First-principles data

When Cd substituting for Mg in CaMg4Sn3 (space group P4/mmm) (25% Cd) is calculated with AM05, the DOS near E_F (about ±0.4 eV) is 0.319 states/eV per atom.

When Bi substituting for Al (site 1 of 7) in MoAl4 (space group Cm) (4.17% Bi) is calculated with BLYP, the DOS near E_F (about ±0.4 eV) is 0.216 states/eV per atom.

We ran LDA on a neutral B vacancy defect (site 1 of 3) in Al2B5N7 (space group Cm) (42-atom supercell) and found that its calculated largest spacing between adjacent energy levels near the Fermi level is 1.613 eV and its calculated ε(lowest unoccupied) − ε(highest occupied) is 0.398 eV.

We ran HSE06 on an Ag2Sn(100) slab (space group I4/mmm) (3.6 Å thin film) (remark: doubtful) and found that its DOS near E_F (about ±0.2 eV) is 0.527 states/eV per atom.

We ran BLYP on PbCO2Cl (space group C2/m) and found that its calculated band gap is 3.16 eV.

When the (10-10) surface of Sc6RhAs2 (space group P-62m) (6.3 Å film) is calculated with r2SCAN, the electron work function is 3.11 eV.

We ran r2SCAN+D3(BJ) on a substitutional Ge impurity at the Si site in CZSiS (Cu2ZnSiS4) (space group Pc) (substituted fraction x = 1/4) and found that its calculated largest spacing between adjacent energy levels near the Fermi level is 1.670 eV and its calculated ε(lowest unoccupied) − ε(highest occupied) is 1.670 eV. As measured, undoped Cu2ZnSiS4 (orthorhombic, wurtzite-derived, Pmn21) has a band gap of 3.25 eV.

When a Nb5Ru6Pd(001) slab (space group Immm) (19.1 Å thin film) is calculated with PBEsol, the electron work function is 4.65 eV.

We ran HSE06 on a TlInF3(110) slab (space group C2/m) (8.4 Å thin film) and found that its electron affinity (EA) is 2.79 eV.

When a substitutional Sn impurity at the Al site in La3Al2O7 (space group I4/mmm) (substituted fraction x = 1/8) is calculated with SevenNet-0 (machine-learned potential), the substitution energy E_sub is 6.80 eV.

We ran r2SCAN on Sc5PtNi4 (space group P4/mmm) and found that its average volume per atom is 16.0 Å3/atom.

When a neutral Ge vacancy defect (next to 3 Hf and 6 Mo) in HfMoGe (space group P31m) (27-atom supercell) is calculated with HSE06, the DOS near E_F (about ±0.4 eV) is 0.423 states/eV per atom.

When a CaBi2O4(001) slab (space group C2/m) (18.3 Å thin film) is calculated with HSE06, the electron affinity (EA) is 3.15 eV.

When a substitutional Ga impurity at the Co site in Fe6CoGe (space group P4/mmm) (substituted fraction x = 1/4) is calculated with PBEsol, the DOS near E_F (about ±0.4 eV) is 0.885 states/eV per atom, the near-E_F spin polarization is -18.29 %, the net spin magnetization integrated over the cell is 55.24 Bohr magnetons and the largest atomic spin magnetic moment is 2.418 Bohr magnetons.

We ran r2SCAN on BaCuSi (space group P213) and found that its average volume per atom is 24.1 Å3/atom.

When KRhSe2 (space group R-3m) is calculated with HSE06, the calculated band gap is 1.82 eV.

When a neutral In-on-Al antisite (site 3 of 4) in ordered In0.2Al0.8P0.8As0.2 (space group Imm2) (30-atom supercell) is calculated with r2SCAN, the mean outward relaxation of the nearest neighbours around the defect is 0.141 Å and the maximum host-atom displacement is 0.144 Å.

When a substitutional Mn impurity at the Fe site in LiFeO3 (space group R-3) (substituted fraction x = 1/8) is calculated with r2SCAN, the net spin magnetization integrated over the cell is 0.999 Bohr magnetons and the largest atomic spin magnetic moment is 2.460 Bohr magnetons.

We ran PBEsol on a substitutional Si impurity at the vanadium site in Na3VO3S (space group R3c) (substituted fraction x = 1/4) and found that its net spin magnetization integrated over the cell is 1 Bohr magnetons and its largest atomic spin magnetic moment is 0.226 Bohr magnetons.

When a substitutional Cr impurity at the Au site in Au3Cu (space group Pm-3m) (16.7% Cr-doped) is calculated with HSE06, the DOS near E_F (about ±0.4 eV) is 0.239 states/eV per atom, the near-E_F spin polarization is -17.73 %, the net spin magnetization integrated over the cell is 4.67 Bohr magnetons and the largest atomic spin magnetic moment is 4.159 Bohr magnetons.

We ran PBEsol on HfTi6Sn4 (space group R-3m) and found that its average volume per atom is 18.6 Å3/atom.

When a HfRuSi(100) slab (space group Pnma) (9.5 Å thin film) is calculated with HSE06, the calculated band gap is 0.00 eV.

When a substitutional Fe impurity at the Rh site in Li3RhH4 (space group Cmcm) (substituted fraction x = 1/8) is calculated with HSE06 (remark: doubtful: the moment doesn't fit the electron count, so bands are partly filled on this k-mesh), the calculated largest spacing between adjacent energy levels near the Fermi level is 0.670 eV, the calculated ε(lowest unoccupied) − ε(highest occupied) is 0.000 eV, the net spin magnetization integrated over the cell is 1.992 Bohr magnetons and the largest atomic spin magnetic moment is 1.793 Bohr magnetons.

When Ag6SbAsO8 (space group P23) is calculated with vdW-DF3-opt1, the calculated band gap is 0.00 eV.